Computed values

Within r²SCAN, cubic TiFeIrGa (F$\bar{4}$3m) is found to have an electron DOS effective mass of 7.6 mₑ, an effective density of states for electrons at T = 300 K of 5.3e+20 cm⁻³, an energy offset of the next same-spin conduction band of 0.00 eV, an effective mass of holes of 0.29 mₑ, a hole DOS mass m$_{dh}$ of 0.56 mₑ and an effective valence band density of states (300 K) of 1e+19 cm⁻³.
orthorhombic CsLaCdS$_{3}$ (Cmcm) was studied in r2SCAN+rVV10, where its electron DOS effective mass equals 0.37 mₑ, its effective density of states for electrons at T = 300 K equals 5.7e+18 cm⁻³, its CB1–CB2 separation equals 0.32 eV, its effective mass of holes equals 2.9 mₑ, its hole DOS mass m$_{dh}$ equals 8.3 mₑ and its effective valence band density of states (300 K) equals 6e+20 cm⁻³.
TlWBr3Cl3 (Cm) was studied in r2SCAN+U+rVV10, where its electron DOS effective mass equals 2.1 mₑ, its effective density of states for electrons at T = 300 K equals 7.4e+19 cm⁻³, its energy offset of the next same-spin conduction band equals 0.07 eV, its effective mass of holes equals 1.8 mₑ, its hole DOS mass m$_{dh}$ equals 1.8 mₑ and its effective valence band density of states (300 K) equals 5.9e+19 cm⁻³.
Within r2SCAN+U+rVV10, triclinic KFeH$_{4}$P$_{4}$O$_{14}$ (P$\bar{1}$) is found to have an electron DOS effective mass of 26 mₑ, an effective density of states for electrons at T = 300 K of 3.3e+21 cm⁻³, an energy offset of the next same-spin conduction band of 0.03 eV, an effective mass of holes of 39 mₑ, a hole effective mass parallel to the layers of 48 mₑ and a hole DOS mass m$_{dh}$ of 12 mₑ.
Within r2SCAN+rVV10, alpha-Se$_{2}$Br$_{2}$ is found to have an electron DOS effective mass of 1.7 mₑ, an effective density of states for electrons at T = 300 K of 5.5e+19 cm⁻³, a CB1–CB2 separation of 0.00 eV, an effective mass of holes of 1.6 mₑ, a hole DOS mass m$_{dh}$ of 6.7 mₑ and an effective valence band density of states (300 K) of 4.3e+20 cm⁻³.
orthorhombic FrYMnSe$_{3}$ (Cmcm) was studied in r2SCAN+rVV10, where its electron DOS effective mass equals 4.0 mₑ, its effective density of states for electrons at T = 300 K equals 2e+20 cm⁻³, its energy offset of the next same-spin conduction band equals 0.02 eV, its effective mass of holes equals 3.8 mₑ, its hole DOS mass m$_{dh}$ equals 7.3 mₑ and its effective valence band density of states (300 K) equals 5e+20 cm⁻³.
CsCoCl3·2H2O (Pcca) was studied in r2SCAN+U, where its electron DOS effective mass equals 20 mₑ, its effective density of states for electrons at T = 300 K equals 2.2e+21 cm⁻³, its energy offset of the next same-spin conduction band equals 0.00 eV, its effective mass of holes equals 6.1 mₑ, its hole DOS mass m$_{dh}$ equals 7.0 mₑ and its effective valence band density of states (300 K) equals 4.6e+20 cm⁻³.
orthorhombic LiCa$_{2}$Br$_{5}$ (Cmcm) was studied in r2SCAN+rVV10, where its electron DOS effective mass equals 1.6 mₑ, its effective density of states for electrons at T = 300 K equals 5.2e+19 cm⁻³, its CB1–CB2 separation equals 0.00 eV, its effective mass of holes equals 1.4 mₑ, its hole DOS mass m$_{dh}$ equals 2.9 mₑ and its effective valence band density of states (300 K) equals 1.2e+20 cm⁻³.
Na3Cu3P2 (R-3m) was studied in r²SCAN, where its electron DOS effective mass equals 0.94 mₑ, its effective density of states for electrons at T = 300 K equals 2.3e+19 cm⁻³, its CB1–CB2 separation equals 1.29 eV, its effective mass of holes equals 0.66 mₑ, its hole DOS mass m$_{dh}$ equals 1.4 mₑ and its effective valence band density of states (300 K) equals 4.2e+19 cm⁻³.
Within r2SCAN+rVV10, orthorhombic BaSn$_{2}$S$_{4}$ (Pnma) is found to have an electron DOS effective mass of 1.9 mₑ, an effective density of states for electrons at T = 300 K of 6.7e+19 cm⁻³, a CB1–CB2 separation of 0.00 eV, an effective mass of holes of 1.9 mₑ, a hole DOS mass m$_{dh}$ of 1.8 mₑ and an effective valence band density of states (300 K) of 5.8e+19 cm⁻³.
Within r²SCAN, orthorhombic Lu$_{4}$O$_{4}$Se$_{3}$ (Amm2) is found to have an electron DOS effective mass of 0.75 mₑ, an effective density of states for electrons at T = 300 K of 1.6e+19 cm⁻³, a CB1–CB2 separation of 1.50 eV, an effective mass of holes of 0.59 mₑ, a hole DOS mass m$_{dh}$ of 0.82 mₑ and an effective valence band density of states (300 K) of 1.9e+19 cm⁻³.
Within r2SCAN+U, orthorhombic TlCo$_{2}$PaO$_{6}$ (Cmcm) is found to have an electron DOS effective mass of 23 mₑ, an effective density of states for electrons at T = 300 K of 2.7e+21 cm⁻³, an energy offset of the next same-spin conduction band of 0.00 eV, an effective mass of holes of 7.1 mₑ, a hole DOS mass m$_{dh}$ of 9.6 mₑ and an effective valence band density of states (300 K) of 7.5e+20 cm⁻³.